Computed values

[r2SCAN+U] Au3Mo4F32 [P-1, No. 2] (remark: the magnetic order is undecided): spontaneous magnetization = 0.02 T, energetic preference for ferromagnetism over the lowest-lying alternative ordering = 0.0 meV per magnetic atom